Computed values

DFT (LDA) run on Co7Cu3 (P-6m2) finished: D(E) averaged from about 0.4 eV below to about 0.4 eV above EF = 1.068 states/eV per atom, electron spin polarization in an energy window around EF = -44.17 %, largest local spin magnetic moment μ_spin = 1.515 μ_B
DFT (r2SCAN) run on ZrAu6Ag (C2/m), V_Au^{0} (next to 1 Ag, 8 Au and 3 Zr), 32-atom supercell finished: D(E) averaged from about 0.4 eV below to about 0.4 eV above EF = 0.391 states/eV per atom
MS0 run on RuSn2 (I4/mcm), Fe_Ru, 25% Fe-doped finished: D(E) averaged from about 0.4 eV below to about 0.4 eV above EF = 0.479 states/eV per atom, electron spin polarization in an energy window around EF = -5.62 %, total spin moment per cell = 2.751 μ_B, largest local spin magnetic moment μ_spin = 2.550 μ_B
hybrid DFT (HSE06) run on La2Rh4InSn3 (P-4m2) finished: D(E) averaged from about 0.4 eV below to about 0.4 eV above EF = 0.531 states/eV per atom
DFT (r2SCAN) run on V5Mo (P-3m1), v_Mo^{0}, 36-atom supercell finished: D(E) averaged from about 0.4 eV below to about 0.4 eV above EF = 1.385 states/eV per atom
MS-PBEl run on WPt6Ag (P4/mmm), Mg_Ag, substitution level 1/4 finished: D(E) averaged from about 0.4 eV below to about 0.4 eV above EF = 0.629 states/eV per atom
optB88-vdW run on Pt2Cu3 (C2/m) finished: D(E) averaged from about 0.4 eV below to about 0.4 eV above EF = 0.582 states/eV per atom
DFT (r2SCAN) run on Yb4As3 (I-43d), neutral H interstitial, 28-atom cell finished: D(E) averaged from about 0.4 eV below to about 0.4 eV above EF = 0.544 states/eV per atom
mBEEF run on Zr2PdAl3 (P6_3/mmc), Au_Pd, substitution level 1/6 finished: D(E) averaged from about 0.4 eV below to about 0.4 eV above EF = 0.812 states/eV per atom
DFT (PBEsol) run on Hf4RhCu (P4/mmm), Rh_Hf^{0} (next to 9 Hf and 4 Rh), 24-atom supercell finished: D(E) averaged from about 0.4 eV below to about 0.4 eV above EF = 0.768 states/eV per atom
DFT (PBEsol) run on Y8C2BiSb3 (Amm2) finished: D(E) averaged from about 0.4 eV below to about 0.4 eV above EF = 0.695 states/eV per atom, energy of mixing ΔE_mix (reference states: Y4CSb2 and Y4CBi2, both in space group I4/mmm) = 1.256 meV atom⁻¹
DFT (r2SCAN) run on HfZrCS (R3m), V_C^{0}, 28-atom supercell finished: D(E) averaged from about 0.4 eV below to about 0.4 eV above EF = 0.316 states/eV per atom
revTPSS run on MgCu5 (F-43m), Pb_Mg, substitution level 1/4 finished: D(E) averaged from about 0.4 eV below to about 0.4 eV above EF = 0.340 states/eV per atom
SG4 run on Ti2CrSi2 (P4/mbm) finished: D(E) averaged from about 0.4 eV below to about 0.4 eV above EF = 0.613 states/eV per atom
DFT (LDA) run on V3GaC2 (P6_3/mmc) finished: D(E) averaged from about 0.4 eV below to about 0.4 eV above EF = 0.560 states/eV per atom
DFT (PBEsol) run on Mg2IrSi2 (P4/mbm), V_Mg^{0}, 40-atom supercell finished: D(E) averaged from about 0.4 eV below to about 0.4 eV above EF = 0.252 states/eV per atom
HSE03 run on Sc3MoN4 (P2/c), S_N (next to 1 Mo and 5 Sc), substitution level 1/16 finished: D(E) averaged from about 0.4 eV below to about 0.4 eV above EF = 0.138 states/eV per atom
mBEEF run on SrCa2YSe4 (P2/m), neutral Ca-on-Y antisite, 32-atom cell finished: D(E) averaged from about 0.4 eV below to about 0.4 eV above EF = 0.241 states/eV per atom
DFT (r2SCAN) run on Hf2Ta2C3N (Pmmm), V_C^{0} (next to 4 Hf and 2 Ta), 32-atom supercell finished: D(E) averaged from about 0.4 eV below to about 0.4 eV above EF = 0.266 states/eV per atom
rev-vdW-DF2 run on LaAgSb2 (P4/nmm), B_i^{0}, 32-atom supercell (remark: doubtful) finished: D(E) averaged from about 0.4 eV below to about 0.4 eV above EF = 0.215 states/eV per atom
MS0 run on Ca2Pt3ZnSi4 (C222) finished: D(E) averaged from about 0.4 eV below to about 0.4 eV above EF = 0.379 states/eV per atom
DFT (LDA) run on silver indium sulfide (Pmn2_1) finished: D(E) averaged from about 0.4 eV below to about 0.4 eV above EF = 0.076 states/eV per atom
DFT (PBEsol) run on BaRhIrSn2 (P4/nmm) finished: D(E) averaged from about 0.4 eV below to about 0.4 eV above EF = 0.667 states/eV per atom
DFT (r2SCAN) run on IrCo5 (Cm), neutral Co vacancy (site 2 of 5), 36-atom cell finished: D(E) averaged from about 0.4 eV below to about 0.4 eV above EF = 0.882 states/eV per atom, electron spin polarization in an energy window around EF = -53.54 %, total spin moment per cell = 56.16 μ_B, largest local spin magnetic moment μ_spin = 2.012 μ_B
HISS run on Sc5ZrRh6 (C2/m), Ag_Rh (next to 6 Sc and 2 Zr), substitution level 1/18 finished: D(E) averaged from about 0.4 eV below to about 0.4 eV above EF = 0.357 states/eV per atom
vdW-DF-C09 run on As3S2 (C2/m) finished: D(E) averaged from about 0.4 eV below to about 0.4 eV above EF = 0.390 states/eV per atom
DFT (PBEsol) run on Co3NiSi4 (P4/mmm), Fe_Co (site 3 of 3), 16.7% Fe-doped finished: D(E) averaged from about 0.4 eV below to about 0.4 eV above EF = 0.640 states/eV per atom, electron spin polarization in an energy window around EF = -19.26 %, total spin moment per cell = 2.597 μ_B, largest local spin magnetic moment μ_spin = 0.994 μ_B
rVV10 run on TiMo3Se3Te5 (P1), neutral Te vacancy (site 1 of 5), 24-atom cell (remark: doubtful: it relaxed to a cell whose proportions differ from the given one's by over 8%) finished: D(E) averaged from about 0.4 eV below to about 0.4 eV above EF = 0.579 states/eV per atom
mBEEF run on Mo2Si (P-31m) finished: D(E) averaged from about 0.4 eV below to about 0.4 eV above EF = 0.463 states/eV per atom
hybrid DFT (HSE06) run on InGa2N2As (Imm2) finished: D(E) averaged from about 0.4 eV below to about 0.4 eV above EF = 0.070 states/eV per atom
HSEsol run on PtNi2Cu3Al6 (Fmm2), Fe_Cu (next to 8 Al, 4 Cu and 2 Ni), substitution level 1/6 finished: D(E) averaged from about 0.4 eV below to about 0.4 eV above EF = 0.212 states/eV per atom, electron spin polarization in an energy window around EF = -7.94 %, total spin moment per cell = 2.051 μ_B, largest local spin magnetic moment μ_spin = 2.040 μ_B
GAM run on platinum sesquisulfide (C2/m), P_S (site 3 of 3), substitution level 1/18 finished: D(E) averaged from about 0.4 eV below to about 0.4 eV above EF = 0.232 states/eV per atom